| compound | symmetry | functional | result |
|---|---|---|---|
| TiFeGe | I4/mmm | r²SCAN | Ti 3d electron count per atom (filled states) 3.0; centre of gravity of the occupied Ti 3d states with respect to the Fermi energy -1.74 eV; Fe 3d electron count per atom (filled states) 6.7; centre of gravity of the occupied Fe 3d states with respect to the Fermi energy -2.76 eV; Ge 4s electron count per atom (filled states) 1.4; centre of gravity of the occupied Ge 4s states with respect to the Fermi energy -9.35 eV |
| Sc4HfP5 | Immm | r²SCAN | Sc 3d electron count per atom (filled states) 1.8; Hf 5d electron count per atom (filled states) 3.0; P 3p electron count per atom (filled states) 4.0; centre of gravity of the occupied P 3p states with respect to the Fermi energy -3.26 eV |
| CaNpTiO6 | P-31c | r2SCAN+U | O 2p electron count per atom (filled states) 4.7; occupied O 2p band center relative to the valence band maximum -2.35 eV |
| Mn2Co2IrPtGa2 | P-4m2 | r²SCAN | Mn 3d electron count per atom (filled states) 5.6; centre of gravity of the occupied Mn 3d states with respect to the Fermi energy -2.41 eV; Co 3d electron count per atom (filled states) 7.9; centre of gravity of the occupied Co 3d states with respect to the Fermi energy -1.72 eV; Ir 5d electron count per atom (filled states) 8.1; centre of gravity of the occupied Ir 5d states with respect to the Fermi energy -3.09 eV |
| Ag2HgSnTeS3 | Cm | r2SCAN+rVV10 | Ag 4d electron count per atom (filled states) 9.8; occupied Ag 4d band center relative to the valence band maximum -3.58 eV; Hg 5d electron count per atom (filled states) 10; occupied Hg 5d band center relative to the valence band maximum -7.03 eV; Sn 5s electron count per atom (filled states) 1.2; occupied Sn 5s band center relative to the valence band maximum -8.82 eV |
| LaNi4Al | P-6m2 | r²SCAN | Al 3p electron count per atom (filled states) 2.3; centre of gravity of the occupied Al 3p states with respect to the Fermi energy -3.36 eV |
| PtSiS | P2_13 | r²SCAN | Pt 5d electron count per atom (filled states) 8.7; occupied Pt 5d band center relative to the valence band maximum -3.69 eV; Si 3p electron count per atom (filled states) 2.5; occupied Si 3p band center relative to the valence band maximum -3.72 eV; S 3p electron count per atom (filled states) 4.5; occupied S 3p band center relative to the valence band maximum -3.97 eV |
| cubic barium fluoride | Fm-3m | r²SCAN | Ba 5p electron count per atom (filled states) 5.9; occupied Ba 5p band center relative to the valence band maximum -8.04 eV; F 2p electron count per atom (filled states) 5.8; occupied F 2p band center relative to the valence band maximum -0.58 eV |
| CaLa2YIr | P4/mmm | r²SCAN | La 5d electron count per atom (filled states) 2.3; centre of gravity of the occupied La 5d states with respect to the Fermi energy -1.80 eV; La 4f electron count per atom (filled states) 0.2; centre of gravity of the occupied La 4f states with respect to the Fermi energy -2.02 eV; Y 4d electron count per atom (filled states) 1.8; centre of gravity of the occupied Y 4d states with respect to the Fermi energy -1.68 eV |
| Sn4GeS6 | Cc | r2SCAN+rVV10 | S 3p electron count per atom (filled states) 4.6; occupied S 3p band center relative to the valence band maximum -3.03 eV |
| ScMgRhSn | F-43m | r²SCAN | Sc 3d electron count per atom (filled states) 2.1; occupied Sc 3d band center relative to the valence band maximum -1.88 eV; Rh 4d electron count per atom (filled states) 8.5; occupied Rh 4d band center relative to the valence band maximum -2.48 eV; Sn 5s electron count per atom (filled states) 1.4; occupied Sn 5s band center relative to the valence band maximum -8.49 eV |
| Tl3Cu2PdF9 | C2 | r2SCAN+U | Pd 4d electron count per atom (filled states) 8.3; occupied Pd 4d band center relative to the valence band maximum -1.83 eV; F 2p electron count per atom (filled states) 5.7; occupied F 2p band center relative to the valence band maximum -3.57 eV |
| Pb2VO(SeO3)3 | P21/c | r2SCAN+U | Se 4p electron count per atom (filled states) 2.1; occupied Se 4p band center relative to the valence band maximum -5.70 eV; O 2p electron count per atom (filled states) 4.8; occupied O 2p band center relative to the valence band maximum -3.63 eV |
| YBi2Cu2O4Se2 | I4/mmm | r²SCAN | Cu 3d electron count per atom (filled states) 9.7; centre of gravity of the occupied Cu 3d states with respect to the Fermi energy -2.41 eV; O 2p electron count per atom (filled states) 5.0; centre of gravity of the occupied O 2p states with respect to the Fermi energy -3.68 eV; Se 4p electron count per atom (filled states) 4.8; centre of gravity of the occupied Se 4p states with respect to the Fermi energy -3.23 eV |
| BaYAg10 | Pmmm | r²SCAN | Ba 5p electron count per atom (filled states) 6.0; centre of gravity of the occupied Ba 5p states with respect to the Fermi energy -14.08 eV; Y 4d electron count per atom (filled states) 1.9; centre of gravity of the occupied Y 4d states with respect to the Fermi energy -2.20 eV; Ag 4d electron count per atom (filled states) 9.9; centre of gravity of the occupied Ag 4d states with respect to the Fermi energy -4.92 eV |
| Tc8N | P-3m1 | r²SCAN | Tc 4d electron count per atom (filled states) 6.0; centre of gravity of the occupied Tc 4d states with respect to the Fermi energy -2.80 eV; N 2p electron count per atom (filled states) 4.0; centre of gravity of the occupied N 2p states with respect to the Fermi energy -7.25 eV |
| Y3ZnIn2 | P4/mmm | r²SCAN | Y 4d electron count per atom (filled states) 2.2; centre of gravity of the occupied Y 4d states with respect to the Fermi energy -1.87 eV; Zn 3d electron count per atom (filled states) 9.9; centre of gravity of the occupied Zn 3d states with respect to the Fermi energy -7.26 eV; In 5s electron count per atom (filled states) 1.2; centre of gravity of the occupied In 5s states with respect to the Fermi energy -5.83 eV |
| K2TlInI4 | P2/m | r2SCAN+rVV10 | K 3p electron count per atom (filled states) 6.0; occupied K 3p band center relative to the valence band maximum -13.33 eV; Tl 6s electron count per atom (filled states) 2.0; occupied Tl 6s band center relative to the valence band maximum -4.20 eV; Tl 6p electron count per atom (filled states) 0.9; In 5s electron count per atom (filled states) 2.0 |
| FeGe2 (iron digermanide) | C2/m | r²SCAN | Fe 3d electron count per atom (filled states) 6.9; centre of gravity of the occupied Fe 3d states with respect to the Fermi energy -2.24 eV; Ge 4s electron count per atom (filled states) 1.5; centre of gravity of the occupied Ge 4s states with respect to the Fermi energy -8.54 eV; Ge 4p electron count per atom (filled states) 2.7; centre of gravity of the occupied Ge 4p states with respect to the Fermi energy -4.02 eV |
| Sc6NiP2 | P-62m | r²SCAN | Sc 3d electron count per atom (filled states) 1.9; centre of gravity of the occupied Sc 3d states with respect to the Fermi energy -1.79 eV; Ni 3d electron count per atom (filled states) 8.8; centre of gravity of the occupied Ni 3d states with respect to the Fermi energy -2.38 eV; P 3p electron count per atom (filled states) 4.1; centre of gravity of the occupied P 3p states with respect to the Fermi energy -3.73 eV |
| Ca2MnRh4P3 | P-4m2 | r²SCAN | Mn 3d electron count per atom (filled states) 5.6; centre of gravity of the occupied Mn 3d states with respect to the Fermi energy -2.91 eV; Rh 4d electron count per atom (filled states) 8.5; centre of gravity of the occupied Rh 4d states with respect to the Fermi energy -3.18 eV; P 3p electron count per atom (filled states) 3.8; centre of gravity of the occupied P 3p states with respect to the Fermi energy -4.59 eV |
| Pt3InB | R-3m | r²SCAN | Pt 5d electron count per atom (filled states) 8.9; centre of gravity of the occupied Pt 5d states with respect to the Fermi energy -3.84 eV; In 5s electron count per atom (filled states) 1.2; centre of gravity of the occupied In 5s states with respect to the Fermi energy -6.12 eV; In 5p electron count per atom (filled states) 2.0; centre of gravity of the occupied In 5p states with respect to the Fermi energy -4.20 eV |
| C12H8MnN4S2 | C2/c | r2SCAN+rVV10 | Mn 3d electron count per atom (filled states) 5.2; occupied Mn 3d band center relative to the valence band maximum -2.17 eV; C 2p electron count per atom (filled states) 2.5; occupied C 2p band center relative to the valence band maximum -5.72 eV; N 2p electron count per atom (filled states) 3.6; occupied N 2p band center relative to the valence band maximum -4.93 eV |
| Zr4RuIr3 | I4/mmm | r²SCAN | Zr 4d electron count per atom (filled states) 2.9; centre of gravity of the occupied Zr 4d states with respect to the Fermi energy -3.34 eV; Ru 4d electron count per atom (filled states) 7.4; centre of gravity of the occupied Ru 4d states with respect to the Fermi energy -2.81 eV; Ir 5d electron count per atom (filled states) 8.0; centre of gravity of the occupied Ir 5d states with respect to the Fermi energy -3.49 eV |